Simulation summary

scandium-doped Hf0.5Zr0.5O2 in the polar Pca2_1 phase, Sc on 6.25% of cation sites with compensating V_O on 1.56% of O sites, (111) film at -2% biaxial strain, one quasi-random Hf15Zr15Sc2O63 cell, uniform polarization reversal with oxygen crossing the cation planes, through Pbcm by HSE06 on r2SCAN+rVV10 geometries => computed bandgap energy (at the transition state) 4.81 eV
an SnS-type monolayer of SnTe, at -1% biaxial strain, relaxed from a polar start by DFT (LDA) (remark: not checked against measurements; it has no polar well) => computed bandgap energy 0.44 eV